Q: What does r2SCAN meta-GGA give for an O atom (bonded to 2 Ga and 1 Zn; 3.87 Å from the defect) at an O vacancy (charge 0; the missing O was bonded to 2 In and 1 Zn; nearest metals Zn at 1.7 Å, In at 1.8 Å, In at 2.3 Å, Ga at 3.2 Å and Ga at 3.2 Å) in melt-quenched amorphous InGaZnO4 (quench rate 270 K/ps) (remark: such values missed their lab check; a learned potential made the glass)?
A: The ¹⁷O QCC (C_Q) is 5.70 MHz and the quadrupole asymmetry parameter η is 0.32.

Q: What does r2SCAN-D4//ωB97X-D3(BJ) give for the reactant-side complex on the gas-phase abstraction pathway from AlH(CH3)2 + O to Al(CH3)2 + OH (triplet spin state) (remark: not checked against measurements)?
A: The enthalpy change from the free reactants at 298 K is -196.0 kJ/mol.

Q: What does optB88-vdW//r2SCAN+rVV10 give for the reaction O-H* + MoCp2H2 → O-MoH2(C5H5)* + CpH (MoCp2H2 = bis(cyclopentadienyl)dihydridomolybdenum) at a full inhibitor layer of acetylacetone (enol) (bound by Hacac + OH* → C5H7O2* + H2O; 3.6 per nm²), less one molecule per cell, on amorphous Al2O3 with 7.2 OH per nm² (1.11 nm² cell) (remark: not checked against measurements; an unconfirmed saddle; one patch of a glass that a learned potential made; the slab has a lower form)?
A: The apparent barrier (transition state vs. separated reactants) is 1.62 eV, the activation barrier relative to the adsorbed state is 2.45 eV and the TS energy on the inhibited surface relative to that on the uninhibited surface, each at its best site is 1.30 eV.

Q: What does LAK ΔSCF on r2SCAN geometries give for an O atom (neighbours In at 2.12 Å (which has 4 O), In at 2.16 Å (5 O), In at 2.19 Å (5 O), In at 2.55 Å (5 O); 2.62 Å from the defect) at interstitial H (charge -1; as H on metal; nearest metals In at 1.8 Å, In at 2.0 Å, In at 2.8 Å, In at 3.2 Å and In at 3.3 Å) in a-In2O3 (remark: not checked against measurements; a learned potential made the glass; usually not the lowest form at this charge; without the cell's charged background, about 0.2 eV higher per unit of positive charge)?
A: The oxygen 1s core-level binding energy minus its mean value in the film without defects is -0.21 eV.

Q: What does ωB97X-D3(BJ) give for the addition reaction MoO2I2 + NH3 → Mo(NH2O)(OH)I2 in the gas phase?
A: The transition-state entropy at 298 K and 1 bar (relative to the separated reactants, triplet path, step 1 of 2) is -123.8 J/(mol K) and the zero-point contribution to the transition-state enthalpy (relative to the separated reactants, triplet path, step 1 of 2) is 6.7 kJ/mol.

Task: estimate the PBEsol ΔSCF on r2SCAN+rVV10 geometries result for an F atom (bonded to W, and to Ni of the surface) of intact adsorbed WF6 on bare Pnma-NiSi(010) (shortest cell edge along b) (surface coverage 0.89 nm⁻²) (remark: its lab check passed, but had no case like this; the thin slab distorts; the surface is metastable, as it has a lower form; partly dissociated, with a bond stretched by over 18%; at best metastable, as a reacted form is lower).
Answer: F 1s BE (vs. EF, one-point calibration to experiment) 684.74 eV

Task: estimate the harmonic transition-state theory on RPBE//rev-vdW-DF2 result for the decomposition of adsorbed SiH3N(C(CH3)(NCH3))(CH3) to adsorbed N,N'-dimethylacetamidinate and adsorbed SiH3 over Ru(0001) (Me-amd: N,N'-dimethylacetamidinate) (remark: it probably has a faster way to split; only an estimate, as no saddle converged; a reactant or product has no intact minimum).
Answer: log10 of the reverse rate coefficient in s⁻¹ per surface site at 300 °C, for unit coverages of the reacting species 2.9

Q: What does PBE0-D3(BJ)//ωB97X-D3(BJ) give for the gas-phase dissociative electron attachment e⁻ + TiCp(NMe2)3 → Ti(NMe2)3 + Cp⁻ (remark: not checked against measurements)?
A: The thermochemical threshold at 0 K is 1.53 eV.

Q: What does r2SCAN + a Boltzmann size-effect model give for Cu3Ti-type Cu3Sn (upper face (101), I parallel to the (101) plane and ⊥ [010], single grain, diffuse surfaces (p = 0), lattice parameters with a less than b) (remark: not checked against measurements; its bulk resistivity comes from a calculation that missed its lab check)?
A: The 295 K resistivity of a 5 nm-thick film is 17.9 μΩ cm, the 295 K resistivity of a 10 nm-thick film is 12.2 μΩ cm and the 295 K resistivity of a 20 nm-thick film is 9.11 μΩ cm.

Q: What does rev-vdW-DF2 give for adsorbed RuH2(PF3)3 on the Ru/Si-terminated (110) surface of CsCl-type RuSi?
A: The minimum adsorbate–surface Ru–Si distance is 2.49 Å, the shortest bond from adsorbate Ru to surface Ru is 3.01 Å, the minimum adsorbate–surface H–Ru distance is 1.78 Å, the longest intra-adsorbate Ru-P bond length is 2.25 Å, the d_F–P of the adsorbed species is 1.58 Å and the d_Ru–H of the adsorbed species is 1.82 Å.

Task: estimate the DFT-LDA result for wurtzite AlN alloyed with Zn and Hf at 8.33% and 8.33% of the cation sites, respectively (zero stress, one Al40Zn4Hf4N48 special quasirandom structure (SQS)).
Answer: static dielectric constant perpendicular to c at fixed strain 8.88 and c-axis static dielectric constant, strain-clamped 11.85

Task: estimate the ωB97X-D3(BJ) result for gaseous ReH⁻ (sextet, anion of: rhenium monohydride).
Answer: Hirshfeld charge on Re -0.76 e, Hirshfeld charge on H -0.24 e, unpaired spin population on rhenium from Hirshfeld analysis 4.90 and unpaired spin population on hydrogen from Hirshfeld analysis 0.10

Q: What does r2SCAN meta-GGA give for polar o-HfO2 co-doped with cation-site Ta (3.12%) and anion-site N (1.56%) (unstressed, one Hf31TaO63N SQS, uniform polarization inversion, SA-type oxygen displacement across the cation planes, Pbcm structure on the path) (remark: not checked against measurements)?
A: The polarization switching barrier is 175.9 meV per formula unit, the energy of the switched state relative to the initial state, with the dopant sites unchanged is 3.6 meV per formula unit and the ½ΔP on switching, c-axis component is 69.2 μC/cm².

Q: What does r2SCAN meta-GGA give for one extra In atom in amorphous SiC:H containing 42% H (q = 0, average of the lowest-energy sites of the cells) (remark: not checked against measurements; the glass is a bond-switching model)?
A: The formation energy in the In-rich limit (bulk In reference) is 2.03 eV and the solution energy (atomic In reference) is -0.37 eV.

Q: What does r2SCAN-D4//ωB97X-D3(BJ) give for the gas-phase dissociative electron attachment e⁻ + HMe-amd → CH3NCCH3 + NHMe⁻ (parent molecule: N,N'-dimethylacetamidine) (remark: not checked against measurements)?
A: The thermochemical threshold at 0 K is 3.38 eV.

Task: estimate the transition-state theory on r2SCAN+rVV10 result for the reaction [C2F3O2]* + HfCl4 → Cl* + [C2F3O2]HfCl3* at a full inhibitor layer of CF3COOH (bound by CF3COOH + OH* → C2O2F3* + H2O; 4.2 per nm²) on amorphous HfO2 with 6.7 OH per nm² (1.19 nm² cell, gas at 10 Pa) (remark: not checked against measurements; from a constrained structure, not a true saddle; in the adsorbed product the ligand only bridges to the surface; one patch of a glass that a learned potential made; the constraint may raise the top; the product can fall back, so it assumes a further step that takes 1 s; with estimated vibrations).
Answer: log10 of the net turnover frequency in s⁻¹ at 250 °C, neglecting competing reactions -9.4

Q: What does transition-state theory on r2SCAN+rVV10 give for the reaction O-[C3H9Si]* + InCp → O-In* + [C3H9Si]C5H5 (InCp = (cyclopentadienyl)indium) at a full inhibitor layer of (dimethylamino)trimethylsilane (bound by SiMe3(NMe2) + H* → SiC3H9* + C2H7N; 2.8 per nm²), less one molecule per cell, on a-SiO2 slab with 4.1 surface OH per nm² (surface cell area 1.45 nm², p = 10 Pa) (remark: not checked against measurements; one patch of a glass that a learned potential made; the slab has a lower form; with estimated vibrations)?
A: The log10 of the net turnover frequency in s⁻¹ at 150 °C, neglecting competing reactions is -23.9, the log10 of the net turnover frequency in s⁻¹ at 250 °C, neglecting competing reactions is -19.2 and the log10 of the net turnover frequency in s⁻¹ at 350 °C, neglecting competing reactions is -16.0.

Task: estimate the optB88-vdW//rev-vdW-DF2 result for the reaction AlH(iPr-amd)* → Al(iPr-amd)* + H* on Cu(111) (iPr-amd: N,N'-diisopropylacetamidinate) (remark: this method puts whole depositions too far uphill).
Answer: ΔE_rxn (species adsorbed separately) -0.03 eV

Q: What does scalar-relativistic r2SCAN give for a single gas-phase pair of neutral Ni and Sn atoms (lowest-lying state found, rV(r)/(Z_1Z_2) in atomic units) (remark: not checked against measurements)?
A: The screening function at an interatomic distance of 2.2 Å is -0.000260.

Task: estimate the RPBE//rev-vdW-DF2 result for the reaction Mo(CO)4* → Mo(CO)3* + CO* on Mo(111) (remark: this method puts whole depositions too far uphill).
Answer: ΔE_rxn (species adsorbed separately) -0.68 eV

Q: What does r2SCAN+rVV10 give for the band of the Si-H stretch of SiH3 bonded to Si (3 modes per cell) at the reacting site after the step SiH4(g) → SiH3* + H* (at two bonded surface atoms (bare Si and bare Si)) on otherwise H-terminated Si(110) (lateral cell size 1.3 nm²) (remark: the product may have lower forms)?
A: The lowest harmonic frequency in the band is 2192 cm⁻¹, the position of the band's highest-lying mode in the harmonic approximation is 2235 cm⁻¹, the harmonic vibrational wavenumber for light polarised along the surface normal is 2193 cm⁻¹ and the IR frequency in the harmonic approximation, with the E-field along the surface is 2222 cm⁻¹.

Task: estimate the r2SCAN meta-GGA result for the face-centred cubic Rh(111) / S / face-centred cubic Rh(111) stack with S at 3.6 × 10¹⁴ cm⁻² (stacking from bottom to top, close-packed rows parallel, leads aligned) (remark: an idealized interface).
Answer: net Bader charge per unit area of the S -1.2 e/nm²

Task: estimate the r2SCAN+rVV10 result for the etch step *OH + *OH → *O + H2O(g) (H2O forming from OH and a neighbouring OH; once the site has reacted with 2 HF) on pristine rutile TiO2(110) (lateral cell area of 1.15 nm²) (remark: not checked against measurements; sensitive to the slab's thickness; the initial surface may have a lower form).
Answer: ΔE_rxn (to separated products) 2.21 eV and ΔE_rxn (to adsorbed products) 0.51 eV

Task: estimate the CCSD(T)//ωB97X-D3(BJ) result for e + CFI → I + CF+ + 2e (dissociative ionization, gas phase).
Answer: thermochemical threshold at 0 K 10.97 eV

Q: What does PBEsol ΔSCF on r2SCAN+rVV10 geometries give for a C atom (bonded to 2 H and 2 C; one of 2 alike) of intact adsorbed BuSH on Ir(111) slab with a p(2×2) array of O adatoms in threefold fcc positions (¼ monolayer) (surface coverage 0.98 nm⁻²) (remark: not checked against measurements; the hole is probably overscreened in this small cell)?
A: The core-level C 1s binding-energy shift (relative to C bonded to 2 H and 2 C in gaseous BuSH, 1.52 and 1.53 Å from its heavy neighbours, after adding the adsorbate-free surface's work function) is -0.62 eV.

Q: What does HSE06 hybrid DFT give for tetragonal ScNi2Si2 in No. 139 (remark: not checked against measurements)?
A: The Sharvin conductance per unit area through the (001) plane is 1.01 ×10¹⁵ S/m², the Sharvin conductance per unit area through the (100) plane is 0.711 ×10¹⁵ S/m², the Sharvin conductance per unit area through the (110) plane is 0.674 ×10¹⁵ S/m², the Sharvin conductance per unit area through the (101) plane is 0.769 ×10¹⁵ S/m², the Sharvin conductance per unit area through the (111) plane is 0.705 ×10¹⁵ S/m² and the orientation-averaged ballistic conductance per unit area is 0.823 ×10¹⁵ S/m².

Q: What does r2SCAN + Landauer transport give for the CsCl-type RuAl(110) / about 10 Å of melt-quenched Ta2N / CsCl-type RuAl(110) junction (min. energy over 3 small samples, stack read from bottom to top, orientation relationship: close-packed rows parallel) (remark: this method missed its lab check on sharp joins of pure metals; a learned potential made the glass; the film has at least partly crystallized; it has moments that may be an artifact)?
A: The AR is 4.48 fΩ m², the ⟨R⟩, average electron reflection probability is 85.9 % and the conductance per area from the Landauer formula is 0.1916 ×10¹⁵ S/m².

Task: estimate the GGA-PBEsol result for perovskite-phase SrTiO3 with Mg occupying 1 of the Ti sites and La occupying 2 of the Sr sites in 4 formula units (stress-free P1 cell, most stable ordering found, pseudocubic frame with a ≤ b ≤ c) (remark: not checked against measurements; omits the quantum motion that keeps real SrTiO3 non-polar; includes local shifts around the defects).
Answer: mean Ti polar displacement along the a axis 0.002 Å, average b-axis polar displacement of titanium atoms 0.027 Å and average Ti polar off-centering along c 0.062 Å

Task: estimate the B2GP-PLYP-D3(BJ)//ωB97X-D3(BJ) result for gaseous ZnMeCl (name: chloro(methyl)zinc) (remark: not checked against measurements).
Answer: adiabatic ionisation energy 10.29 eV, AEA 0.13 eV and vertical detachment energy of the anion 1.18 eV

Q: What does HSE06 hybrid DFT give for Na on Zn's site in zinc-blende ZnSe in F-43m (remark: not checked against measurements)?
A: The most positive stable charge is 0.00 e and the lowest charge state that is stable is -1 e.

Task: estimate the CCSD(T)//ωB97X-D3(BJ) result for e + BrF4 → F + BrF3+ + 2e (dissociative ionization, gas phase) (remark: not checked against measurements).
Answer: thermochemical threshold at 0 K 13.06 eV

Task: estimate the HSE06 hybrid DFT result for a vacancy of Si in 3C-SiC in F-43m (in its lowest form at each charge) (remark: not checked against measurements).
Answer: one third of the trace of the isotropic elastic dipole tensor, Tr(P)/3, in the -1 charge state with the Fermi energy at the valence-band edge (positive if the defect expands the lattice) 3.6 eV